First-principles data

formula	system	method	remark	result
an adlayer of atomic P on Si-terminated IrSi(011) (axes b < a < c)	1.57 nm² cell	optB88-vdW//rev-vdW-DF2	not checked against measurements; the surface itself rearranges	integral formation energy per adsorbate at 16.5 nm⁻², PH₃(g)/H₂(g) references -0.44 eV
adlayer of MeCp on Si-terminated PtSi(011) (axes b < a < c)	surface cell area 1.58 nm²	RPBE//rev-vdW-DF2	not checked against measurements	integral formation energy per adsorbate at 0.6 nm⁻², CH₄(g)/H₂(g) references 6.80 eV; integral formation energy per adsorbate at 1.3 nm⁻², CH₄(g)/H₂(g) references 6.85 eV; integral formation energy per adsorbate at 1.9 nm⁻², CH₄(g)/H₂(g) references 6.90 eV; integral formation energy per adsorbate at 2.5 nm⁻², CH₄(g)/H₂(g) references 6.96 eV; integral formation energy per adsorbate at 3.2 nm⁻², CH₄(g)/H₂(g) references 7.12 eV; integral formation energy per adsorbate at 5.1 nm⁻², CH₄(g)/H₂(g) references 7.64 eV
Mo/N-terminated β-Mo₂N(001) with an adsorbed layer of (CH₃)₃CN	surface cell area 1.62 nm²	rev-vdW-DF2	not checked against measurements; a forced packing, past saturation	E_f/adsorbate (mean) at 4.3 per nm², gas references CH₄, NH₃ and H₂ 2.33 eV
an adlayer of CHC on Ni/Si-terminated NiSi(010) (axes b < a < c)	1.16 nm² cell	r2SCAN+rVV10//rev-vdW-DF2	not checked against measurements	integral formation energy per adsorbate at 0.9 nm⁻², CH₄(g)/H₂(g) references 3.03 eV
layer of Al adatoms on the (211) surface of Rh	surface cell area 1.07 nm²	rev-vdW-DF2	not checked against measurements	mean formation energy per adsorbate under Al-rich conditions (μ_Al of the bulk solid) at 0.9 nm⁻² -2.13 eV; mean formation energy per adsorbate under Al-rich conditions (μ_Al of the bulk solid) at 3.7 nm⁻² -2.12 eV; mean formation energy per adsorbate under Al-rich conditions (μ_Al of the bulk solid) at 5.6 nm⁻² -2.04 eV; mean formation energy per adsorbate under Al-rich conditions (μ_Al of the bulk solid) at 7.5 nm⁻² -1.88 eV; mean formation energy per adsorbate under Al-rich conditions (μ_Al of the bulk solid) at 11.2 nm⁻² -1.69 eV; mean formation energy per adsorbate under Al-rich conditions (μ_Al of the bulk solid) at 15.0 nm⁻² -1.28 eV
layer of C adatoms on the (211) surface of Ir	surface cell area 1.09 nm²	rev-vdW-DF2	the surface itself rearranges; may be far too high, as forms that rebuild the surface were set aside	integral formation energy per adsorbate at 11.0 nm⁻², CH₄(g)/H₂(g) references 1.81 eV; integral formation energy per adsorbate at 14.6 nm⁻², CH₄(g)/H₂(g) references 2.16 eV
adlayer of NH on the Si-terminated (111) surface of CoSi₂	surface cell area 1.12 nm²	r2SCAN+rVV10//rev-vdW-DF2	not checked against measurements; the surface itself rearranges	integral formation energy per adsorbate at 3.6 nm⁻², NH₃(g)/H₂(g) references -0.13 eV; integral formation energy per adsorbate at 9.9 nm⁻², NH₃(g)/H₂(g) references -0.04 eV; integral formation energy per adsorbate at 10.8 nm⁻², NH₃(g)/H₂(g) references -0.01 eV; integral formation energy per adsorbate at 11.7 nm⁻², NH₃(g)/H₂(g) references 0.00 eV; integral formation energy per adsorbate at 15.2 nm⁻², NH₃(g)/H₂(g) references 0.07 eV
an adlayer of Cp on Si-terminated tetragonal MoSi2(112)	1.65 nm² cell	optB88-vdW//rev-vdW-DF2	not checked against measurements	integral formation energy per adsorbate at 0.6 nm⁻², CH₄(g)/H₂(g) references 4.98 eV; integral formation energy per adsorbate at 1.2 nm⁻², CH₄(g)/H₂(g) references 4.97 eV; integral formation energy per adsorbate at 1.8 nm⁻², CH₄(g)/H₂(g) references 5.05 eV; integral formation energy per adsorbate at 2.4 nm⁻², CH₄(g)/H₂(g) references 5.06 eV; integral formation energy per adsorbate at 3.0 nm⁻², CH₄(g)/H₂(g) references 5.04 eV; integral formation energy per adsorbate at 3.6 nm⁻², CH₄(g)/H₂(g) references 5.07 eV
(CH₃)₃CN/t-WSi₂(112), Si-terminated surface	surface cell area 1.66 nm²	rev-vdW-DF2	not checked against measurements; the surface itself rearranges; a forced packing, past saturation	E_f/adsorbate (mean) at 4.8 per nm², gas references CH₄, NH₃ and H₂ 3.12 eV
Si-terminated HfSi(210) (unit cell with b < c < a) with an adsorbed layer of CH₃C	surface cell area 1.07 nm²	rev-vdW-DF2	not checked against measurements	integral formation energy per adsorbate at 8.4 nm⁻², CH₄(g)/H₂(g) references 2.10 eV; integral formation energy per adsorbate at 9.4 nm⁻², CH₄(g)/H₂(g) references 2.27 eV; integral formation energy per adsorbate at 10.3 nm⁻², CH₄(g)/H₂(g) references 2.46 eV; integral formation energy per adsorbate at 11.2 nm⁻², CH₄(g)/H₂(g) references 2.61 eV
layer of Si adatoms on the (321) surface of Mo	surface cell area 1.11 nm²	r2SCAN+rVV10//rev-vdW-DF2	-	integral formation energy per adsorbate at 13.5 nm⁻², SiH₄(g)/H₂(g) references -1.11 eV; integral formation energy per adsorbate at 16.2 nm⁻², SiH₄(g)/H₂(g) references -0.96 eV
CN adlayer on the Ru(101̄5) surface	surface cell area 1.35 nm²	rev-vdW-DF2	the surface itself rearranges; a forced packing, past saturation	E_f/adsorbate (mean) at 17.7 per nm², gas references CH₄, NH₃ and H₂ 2.98 eV
adsorbed layer of N atoms on Al/Co-terminated CoAl(110)	surface cell area 0.91 nm²	r2SCAN+rVV10//rev-vdW-DF2	not checked against measurements; the energy of spin polarization is rev-vdW-DF2's; the program warned about an electronic state; the slab's lower magnetic state isn't used	mean formation energy per adsorbate at 4.4 per nm², against N₂(g) -0.62 eV; mean formation energy per adsorbate at 6.6 per nm², against N₂(g) -0.48 eV
SiCl-covered Si-terminated C54-TiSi₂(111)	surface cell area 1.36 nm²	r2SCAN+rVV10//rev-vdW-DF2	not checked against measurements; the surface itself rearranges	E_f/adsorbate (mean) at 2.9 per nm², gas references SiH₄, HCl and H₂ -1.21 eV; E_f/adsorbate (mean) at 4.4 per nm², gas references SiH₄, HCl and H₂ -1.20 eV; E_f/adsorbate (mean) at 8.8 per nm², gas references SiH₄, HCl and H₂ -1.11 eV; E_f/adsorbate (mean) at 10.3 per nm², gas references SiH₄, HCl and H₂ -0.98 eV
adsorbed NH on the Al-terminated (001) surface of θ-CuAl₂	surface cell area 1.46 nm²	RPBE//rev-vdW-DF2	not checked against measurements; the surface itself rearranges; lies above a mixture of thinner and denser layers in rev-vdW-DF2	integral formation energy per adsorbate at 6.8 nm⁻², NH₃(g)/H₂(g) references -0.87 eV
Si-terminated ZrSi₂(021) surface with an adsorbed layer of atomic chlorine (lattice constants c < a < b)	surface cell area 0.92 nm²	RPBE//rev-vdW-DF2	not checked against measurements; the surface itself rearranges; at best metastable in rev-vdW-DF2; may be far too high, as forms that rebuild the surface were set aside	mean formation energy per adsorbate at 12.0 per nm², against Cl₂(g) -1.31 eV
OH adlayer on the Ni-terminated δ-Ni₂Si(100) surface (lattice parameters b < a < c)	surface cell area 1.05 nm²	optB88-vdW//rev-vdW-DF2	not checked against measurements	integral formation energy per adsorbate at 1.0 nm⁻², H₂O(g)/H₂(g) references -0.70 eV; integral formation energy per adsorbate at 3.8 nm⁻², H₂O(g)/H₂(g) references -0.74 eV; integral formation energy per adsorbate at 5.7 nm⁻², H₂O(g)/H₂(g) references -0.66 eV
Cp/NiAl(110) (Al/Ni-terminated)	surface cell area 0.94 nm²	rev-vdW-DF2	not checked against measurements; a forced packing, past saturation	integral formation energy per adsorbate at 6.4 nm⁻², CH₄(g)/H₂(g) references 6.91 eV
adlayer of NbCp on Si-terminated NbSi2(10-12)	surface cell area 2.05 nm²	optB88-vdW//rev-vdW-DF2	not checked against measurements; the surface itself rearranges	adsorbate formation energy averaged over the layer, 2.0 nm⁻², with chemical potentials set by Nb(s), CH₄(g) and H₂(g) 3.48 eV; adsorbate formation energy averaged over the layer, 2.4 nm⁻², with chemical potentials set by Nb(s), CH₄(g) and H₂(g) 3.55 eV; adsorbate formation energy averaged over the layer, 2.9 nm⁻², with chemical potentials set by Nb(s), CH₄(g) and H₂(g) 3.70 eV; adsorbate formation energy averaged over the layer, 3.4 nm⁻², with chemical potentials set by Nb(s), CH₄(g) and H₂(g) 3.89 eV; adsorbate formation energy averaged over the layer, 4.9 nm⁻², with chemical potentials set by Nb(s), CH₄(g) and H₂(g) 4.80 eV
adsorbed layer of Cl atoms on N/Ti-terminated TiN(100)	surface cell area 1.07 nm²	rev-vdW-DF2	not checked against measurements; a forced packing, past saturation	mean formation energy per adsorbate at 13.0 per nm², against Cl₂(g) -1.25 eV; mean formation energy per adsorbate at 14.9 per nm², against Cl₂(g) -0.70 eV
OH adlayer on the Cu(111) surface	surface cell area 0.9 nm²	RPBE//rev-vdW-DF2	at best metastable in rev-vdW-DF2	integral formation energy per adsorbate at 11.1 nm⁻², H₂O(g)/H₂(g) references 0.59 eV
adsorbed layer of chlorine atoms on the Si termination of TiSi(210) (lattice constants a > c > b)	surface cell area 0.97 nm²	r2SCAN+rVV10//rev-vdW-DF2	not checked against measurements; at best metastable in rev-vdW-DF2; may be far too high, as forms that rebuild the surface were set aside	mean formation energy per adsorbate at 13.3 per nm², against Cl₂(g) -1.41 eV
adlayer of OH on the Al-terminated (110) surface of Al₃Ti	surface cell area 1.4 nm²	rev-vdW-DF2	not checked against measurements	integral formation energy per adsorbate at 0.7 nm⁻², H₂O(g)/H₂(g) references -1.28 eV
SiH* on Ru/Si-terminated RuSi(110) (CsCl-type)	surface cell area 0.97 nm²	r2SCAN+rVV10//rev-vdW-DF2	not checked against measurements	integral formation energy per adsorbate at 1.0 nm⁻², SiH₄(g)/H₂(g) references -0.48 eV; integral formation energy per adsorbate at 4.1 nm⁻², SiH₄(g)/H₂(g) references -0.71 eV; integral formation energy per adsorbate at 8.2 nm⁻², SiH₄(g)/H₂(g) references -0.66 eV